Hg4SSe3 (space group Amm2) | GGA-PBEsol | energy of formation -0.23 eV/atom
Mg2AuAg (space group Fm-3m) | SevenNet-l3i5 (machine-learned potential) | energy of formation -0.44 eV/atom
Tl2RbClBr2 (space group Cm) | HSE | energy of formation -1.33 eV/atom
Mg3Y3IrZn2 (space group P-62m) | HSE (remark: doubtful: it includes the strain energy of another functional's geometry) | energy of formation -0.41 eV/atom
ZnAg2Sc (space group P4mm) | HSE (remark: doubtful: it includes the strain energy of another functional's geometry) | energy of formation -0.18 eV/atom
GaCu3CdMg (space group P6_3mc) | GGA-PBEsol | energy of formation -0.19 eV/atom
Ce2Li3C4O12F (space group P6_3/mmc) | HSE (remark: doubtful: it includes the strain energy of another functional's geometry) | energy of formation -2.33 eV/atom
CoHfSi (space group Pnma) | vdW-DF-C09 (remark: doubtful: it includes the strain energy of another functional's geometry) | energy of formation -0.91 eV/atom
stibnite Sb2S3 (space group Pnma) | PBEsol+D3(BJ) (remark: doubtful: it includes the strain energy of another functional's geometry) | energy of formation -0.42 eV/atom; vs expt.: formation enthalpy -36 kcal/mol (298 K)
Ni3Au2In2 (space group R-3m) | SOGGA | energy of formation -0.08 eV/atom
Ga6PAs2Sb3 (space group Cm) | MACE-MPA-0 (machine-learned potential) | energy of formation -0.24 eV/atom
GaIn2AlTeSeS2 (space group Pm) | HSE (remark: doubtful: it includes the strain energy of another functional's geometry) | energy of formation -0.54 eV/atom
Sn2S3Te (space group C2/m), sheet, 1 layer | rVV10 | energy of formation -0.27 eV/atom
AlMg4Ca5 (space group P4/mmm) | GGA-PBEsol | energy of formation -0.11 eV/atom
BiGa2Ir4Nb4Sb (space group I-4) | MS0 (remark: doubtful: it includes the strain energy of another functional's geometry) | energy of formation -0.56 eV/atom
GaAl2P3 (space group P31m) | PBEsol+D3 (remark: doubtful: it includes the strain energy of another functional's geometry) | energy of formation -0.51 eV/atom